First-principles data

With r2SCAN+rVV10, we obtain for Rb₄DyHo₃Se₈ in R3̄m, No. 166 a distance to the next valence band of 0.00 eV.
With r2SCAN+rVV10, we obtain for Cd(CH₄N₂S)₂(SCN)₂·2H₂O in P1̄, No. 2 a distance to the next valence band of 0.23 eV.
With DFT-r2SCAN, we obtain for ErScO₂Te in P2₁/m, No. 11 a distance to the next valence band of 0.53 eV.
Calculations on Ba₃GeO in I4/mcm, No. 140 with r2SCAN+rVV10 yield a distance to the next valence band of 0.00 eV.
With r2SCAN+rVV10, we obtain for C16H24B2P2 in P-1 a distance to the next valence band of 0.16 eV.
With DFT-r2SCAN, we obtain for NaAuS₄O₁₄ in P2₁/c, No. 14 a distance to the next valence band of 0.00 eV.
With DFT-r2SCAN, we obtain for cesium tetragermanate (Cs₂Ge₄O₉) in P6₃/m, No. 176 a distance to the next valence band of 0.00 eV.
Calculations on Cu₂ScAlO₄ in P3̄m1, No. 164 with DFT-r2SCAN yield a distance to the next valence band of 0.00 eV.